Within PBE, the (112̄0) surface plane of TiMoC (titanium molybdenum carbide) (P3m1) (4.5 Å film) (remark: doubtful: it includes the strain energy of another functional's geometry) is found to have a surface energy of 3.1 J m-2.

Within PET-OMat-S (machine-learned potential), the (100) surface of TaAs (I41md) (6.9 Å film) is found to have a surface energy of 2.2 J m-2.

Experimentally, Fe (Im-3m) has a mean surface energy of 2.1 J/m² (generally measured just below the melting point). Within PET-OMat-S (machine-learned potential), the (111) surface plane of α-iron (5.6 Å film) is found to have a surface energy of 2.8 J m-2.

Measurements on Si3N4 (phase not stated) find a mean surface energy of 1.8 J/m² (clean powder surface). The (0001) surface plane of β-silicon nitride (5.9 Å film) was studied in CHGNet 0.3.0+D3(BJ) (machine-learned potential), where its surface energy equals 2.6 J m-2.

Within Stillinger-Weber (force field), the (010) surface plane of Hg₂ZnTe₃ (mercury zinc telluride) (Imm2) (20.6 Å film) is found to have a surface energy of 0.4 J m-2.

The (11-20) surface of LaY2LuO6 (P3m1) (3.7 Å film) was studied in SevenNet-l3i5 (machine-learned potential), where its surface energy equals 1.0 J m-2.

Within PBE, the (11-20) surface of Cd2PCl (P3m1) (6.5 Å film) (remark: doubtful: it includes the strain energy of another functional's geometry) is found to have a surface energy of 0.2 J m-2.

The (001) surface plane of S-phase MgCuAl₂ (7.0 Å film) was studied in BLYP (remark: doubtful: it includes the strain energy of another functional's geometry), where its surface energy equals 1.0 J m-2.

Within r2SCAN, the (010) surface of TaNb3AsP3 (Cm) (6.7 Å film) (remark: doubtful: it includes the strain energy of another functional's geometry) is found to have a surface energy of 2.6 J m-2.

The (110) surface of InGa2P3 (Cmc21) (7.7 Å film) was studied in LDA (remark: doubtful: it includes the strain energy of another functional's geometry), where its surface energy equals 0.8 J m-2.

Within PET-OMat-S (machine-learned potential), the (112̄0) surface plane of As1 Bi1 Ga2 (R3m) (8.5 Å film) is found to have a surface energy of 0.3 J m-2.

Within PBEsol, the (11-20) surface of Ga3AlAs4 (R3m) (8.0 Å film) is found to have a surface energy of 0.7 J m-2.

The (100) surface plane of ThCr2Si2-type BaPd₂As₂ (4.5 Å film) was studied in PBE, where its surface energy equals 0.6 J m-2.

The (112̄0) surface plane of RbScO₂ (rubidium scandium oxide) (R3̄m) (9.6 Å film) was studied in LDA, where its surface energy equals 1.0 J m-2.

Within PBEsol, the (001) surface plane of perovskite sodium magnesium fluoride (Pnma) (8.0 Å film) is found to have a surface energy of 0.7 J m-2.

Within r2SCAN, the (100) surface plane of ordered Mg₀.₆Zn₀.₄O (C2/m) (4.3 Å film) is found to have a surface energy of 2.8 J m-2.

The (010) surface plane of In₂GaSb₃ (indium gallium antimonide) (Imm2) (20.7 Å film) was studied in PBE, where its surface energy equals 0.4 J m-2.

The (001) surface plane of Ta₂NbGe₆ (tantalum niobium germanide) (C222) (13.6 Å film) was studied in PBE, where its surface energy equals 1.8 J m-2.

The (010) surface plane of Fe₃Co₂ intermetallic (Fmmm) (3.9 Å film) was studied in r2SCAN (remark: doubtful: it includes the strain energy of another functional's geometry), where its surface energy equals 2.5 J m-2.

Within PBEsol, the (010) surface plane of C1 Nb1 S1 Ta1 (Imm2) (7.9 Å film) is found to have a surface energy of 2.6 J m-2.

The (0001) surface plane of A-type lutetium oxide (5.8 Å film) was studied in MACE-MPA-0 (machine-learned potential), where its surface energy equals 0.8 J m-2.

The (11-20) surface of In2GaAs2Sb (P3m1) (8.6 Å film) was studied in r²SCAN+D4 (remark: doubtful: it includes the strain energy of another functional's geometry), where its surface energy equals 0.5 J m-2.

Within PET-OMAD-S (machine-learned potential), the (112̄0) surface plane of ordered Sn₀.₅Ge₀.₅Se₀.₅Te₀.₅ (R3m) (8.4 Å film) is found to have a surface energy of 0.3 J m-2.

The (110) surface plane of ordered Zr₀.₅Ti₀.₅O₂ (C2/m) (11.0 Å film) was studied in LDA (remark: doubtful: it includes the strain energy of another functional's geometry), where its surface energy equals 1.0 J m-2.